When a lattice O atom given an initial recoil energy in HfO₂ (monoclinic baddeleyite structure, axes a < b < c, β = 99°, bonded to 4 Hf, 192-atom cell at 0 K, kicked about 3° off the line of one of its bonds, towards that neighbour, 3° from pointing at a bonded neighbour, 53° from the c axis, on a line that passes 0.1 Å from the Hf atom 2.1 Å ahead) is calculated with r²SCAN molecular dynamics (remark: the pseudopotentials are a few % off in the closest collision), the maximum kinetic energy of any atom other than the PKA at a recoil energy of 32.6 eV is 7.9 eV and the maximum kinetic energy of any atom other than the PKA at a recoil energy of 35.7 eV is 8.8 eV.
When a lattice C atom given an initial recoil energy in C (Fd3̄m) (T = 0 K, 184 atoms, CN = 4 (C), initial velocity along [-1 -0.32 -0.49], 54° off the PKA→bonded neighbor vector, impact parameter b = 0.4 Å to C 2.9 Å ahead) is calculated with r²SCAN molecular dynamics, the maximum kinetic energy of any atom other than the PKA at a recoil energy of 39.1 eV is 10.8 eV and the maximum kinetic energy of any atom other than the PKA at a recoil energy of 42.8 eV is 13.7 eV.
When a lattice As atom given an initial recoil energy in GaAs (F4̄3m) (primary knock-on atom with 4 bonds to Ga, initial velocity along [-0.08 -1 -0.75], 33° from head-on with a bonded neighbor, aimed 0.6 Å wide of the As atom 4.0 Å ahead, 144-atom system at 0 K) is calculated with r²SCAN molecular dynamics, the maximum kinetic energy of any atom other than the PKA at a recoil energy of 6.91 eV is 2.1 eV, the maximum kinetic energy of any atom other than the PKA at a recoil energy of 9.95 eV is 2.9 eV, the maximum kinetic energy of any atom other than the PKA at a recoil energy of 11.9 eV is 3.4 eV, the maximum kinetic energy of any atom other than the PKA at a recoil energy of 14.3 eV is 3.9 eV, the maximum kinetic energy of any atom other than the PKA at a recoil energy of 17.2 eV is 4.5 eV and the maximum kinetic energy of any atom other than the PKA at a recoil energy of 20.6 eV is 5.2 eV.
We ran r²SCAN molecular dynamics on a lattice Si atom given an initial recoil energy in Si (Fd3̄m) (T = 0 K, 144 atoms, CN = 4 (Si), initial velocity along [-1 0.03 0.54], 40° off the PKA→bonded neighbor vector, impact parameter b = 1.1 Å to Si 3.7 Å ahead) and found that its maximum kinetic energy of any atom other than the PKA at a recoil energy of 20.6 eV is 4.9 eV, its maximum kinetic energy of any atom other than the PKA at a recoil energy of 22.6 eV is 6.2 eV, its maximum kinetic energy of any atom other than the PKA at a recoil energy of 24.8 eV is 7.9 eV, its maximum kinetic energy of any atom other than the PKA at a recoil energy of 29.7 eV is 11.6 eV, its maximum kinetic energy of any atom other than the PKA at a recoil energy of 32.6 eV is 13.9 eV and its maximum kinetic energy of any atom other than the PKA at a recoil energy of 35.7 eV is 16.3 eV.
When a recoiling O atom in Si2N2O (sinoite structure, axes c < b < a, bonded to 2 Si, 200-atom cell at 0 K, kicked along [0.31 -1 -0.4], 80° from pointing at a bonded neighbour, on a line that passes 0.8 Å from the N atom 4.1 Å ahead) is calculated with r²SCAN molecular dynamics, the maximum kinetic energy of any atom other than the PKA at a recoil energy of 11.9 eV is 1.7 eV, the maximum kinetic energy of any atom other than the PKA at a recoil energy of 13.1 eV is 0.8 eV and the maximum kinetic energy of any atom other than the PKA at a recoil energy of 14.3 eV is 1.2 eV.
We ran r²SCAN molecular dynamics on a lattice Ge atom given an initial recoil energy in Ge (Fd3̄m) (T = 0 K, 144 atoms, CN = 4 (Ge), initial velocity along [-0.04 -0.73 1], 35° off the PKA→bonded neighbor vector, impact parameter b = 0.6 Å to Ge 4.0 Å ahead) and found that its maximum kinetic energy of any atom other than the PKA at a recoil energy of 6.91 eV is 2.4 eV, its maximum kinetic energy of any atom other than the PKA at a recoil energy of 8.29 eV is 2.3 eV, its maximum kinetic energy of any atom other than the PKA at a recoil energy of 9.95 eV is 2.7 eV, its maximum kinetic energy of any atom other than the PKA at a recoil energy of 11.9 eV is 3.1 eV, its maximum kinetic energy of any atom other than the PKA at a recoil energy of 14.3 eV is 3.6 eV and its maximum kinetic energy of any atom other than the PKA at a recoil energy of 17.2 eV is 4.1 eV.
We ran r²SCAN molecular dynamics on a lattice N atom given an initial recoil energy in AlN (P6₃mc) (wurtzite, PKA bonded to 4 Al, 192-atom supercell at 0 K, recoil direction [-0.79 -0.21 1 -0.34], 40° from the direction to a bonded neighbor, impact parameter 1.2 Å with the Al atom 1.5 Å ahead) and found that its maximum kinetic energy of any atom other than the PKA at a recoil energy of 29.7 eV is 5.0 eV.
We ran r²SCAN molecular dynamics on a lattice Mg atom given an initial recoil energy in MgO (Fm3̄m) (T = 0 K, 184 atoms, CN = 6 (O), initial velocity along [0.39 -0.47 -1], 32° off the PKA→bonded neighbor vector, impact parameter b = 1.1 Å to O 1.8 Å ahead) and found that its maximum kinetic energy of any atom other than the PKA at a recoil energy of 11.9 eV is 2.3 eV, its maximum kinetic energy of any atom other than the PKA at a recoil energy of 14.3 eV is 2.7 eV, its maximum kinetic energy of any atom other than the PKA at a recoil energy of 17.2 eV is 3.3 eV, its maximum kinetic energy of any atom other than the PKA at a recoil energy of 20.6 eV is 3.9 eV, its maximum kinetic energy of any atom other than the PKA at a recoil energy of 24.8 eV is 4.5 eV and its maximum kinetic energy of any atom other than the PKA at a recoil energy of 29.7 eV is 5.2 eV.
We ran r²SCAN molecular dynamics on a lattice Si atom given an initial recoil energy in SiGe (F4̄3m) (primary knock-on atom with 4 bonds to Ge, initial velocity along [0.27 -0.77 1], 48° from head-on with a bonded neighbor, aimed 1.0 Å wide of the Si atom 3.8 Å ahead, 144-atom system at 0 K) and found that its maximum kinetic energy of any atom other than the PKA at a recoil energy of 6.91 eV is 2.3 eV, its maximum kinetic energy of any atom other than the PKA at a recoil energy of 8.29 eV is 2.6 eV, its maximum kinetic energy of any atom other than the PKA at a recoil energy of 9.95 eV is 1.9 eV, its maximum kinetic energy of any atom other than the PKA at a recoil energy of 10.9 eV is 1.1 eV and its maximum kinetic energy of any atom other than the PKA at a recoil energy of 11.9 eV is 0.8 eV.
When a lattice N atom given an initial recoil energy in Si₃N₄ (β-Si₃N₄-type cell of 182 atoms at 0 K, struck atom on a triad axis and bound to 3 Si atoms, momentum transfer ∥ [-0.01 0.26 -0.26 -1], 64° from the direction toward a bonded atom, along a line at a perpendicular distance of 1.5 Å from the N atom 2.4 Å in front) is calculated with r²SCAN molecular dynamics, the maximum kinetic energy of any atom other than the PKA at a recoil energy of 11.9 eV is 1.3 eV, the maximum kinetic energy of any atom other than the PKA at a recoil energy of 14.3 eV is 1.6 eV, the maximum kinetic energy of any atom other than the PKA at a recoil energy of 15.7 eV is 1.9 eV and the maximum kinetic energy of any atom other than the PKA at a recoil energy of 17.2 eV is 1.4 eV.
When a recoiling O atom in Al2O3 (corundum structure, bonded to 4 Al, 190-atom cell at 0 K, kicked along [-0.77 -0.23 1 0.05], 53° from pointing at a bonded neighbour, on a line that passes 0.6 Å from the O atom 2.5 Å ahead) is calculated with r²SCAN molecular dynamics, the maximum kinetic energy of any atom other than the PKA at a recoil energy of 11.9 eV is 2.6 eV, the maximum kinetic energy of any atom other than the PKA at a recoil energy of 14.3 eV is 3.3 eV, the maximum kinetic energy of any atom other than the PKA at a recoil energy of 17.2 eV is 4.2 eV, the maximum kinetic energy of any atom other than the PKA at a recoil energy of 20.6 eV is 4.9 eV, the maximum kinetic energy of any atom other than the PKA at a recoil energy of 22.6 eV is 5.0 eV and the maximum kinetic energy of any atom other than the PKA at a recoil energy of 24.8 eV is 4.9 eV.
We ran r²SCAN molecular dynamics on a recoiling O atom in SiO2 (α-quartz structure, bonded to 2 Si, 180-atom cell at 0 K, kicked along [-0.02 0.02 0.01 -1], 43° from pointing at a bonded neighbour, on a line that passes 1.1 Å from the Si atom 1.2 Å ahead) and found that its maximum kinetic energy of any atom other than the PKA at a recoil energy of 11.9 eV is 1.5 eV, its maximum kinetic energy of any atom other than the PKA at a recoil energy of 14.3 eV is 1.7 eV, its maximum kinetic energy of any atom other than the PKA at a recoil energy of 17.2 eV is 2.6 eV, its maximum kinetic energy of any atom other than the PKA at a recoil energy of 20.6 eV is 2.1 eV, its maximum kinetic energy of any atom other than the PKA at a recoil energy of 22.6 eV is 2.2 eV and its maximum kinetic energy of any atom other than the PKA at a recoil energy of 24.8 eV is 2.3 eV.
We ran r²SCAN molecular dynamics on a lattice C atom given an initial recoil energy in SiC (F4̄3m) (primary knock-on atom with 4 bonds to Si, initial velocity along [1 0.08 0.09], 55° from head-on with a bonded neighbor, aimed 0.5 Å wide of the C atom 4.3 Å ahead, 184-atom system at 0 K) and found that its maximum kinetic energy of any atom other than the PKA at a recoil energy of 11.9 eV is 2.0 eV, its maximum kinetic energy of any atom other than the PKA at a recoil energy of 14.3 eV is 2.0 eV, its maximum kinetic energy of any atom other than the PKA at a recoil energy of 17.2 eV is 2.8 eV, its maximum kinetic energy of any atom other than the PKA at a recoil energy of 20.6 eV is 1.7 eV, its maximum kinetic energy of any atom other than the PKA at a recoil energy of 22.6 eV is 2.2 eV and its maximum kinetic energy of any atom other than the PKA at a recoil energy of 24.8 eV is 2.7 eV.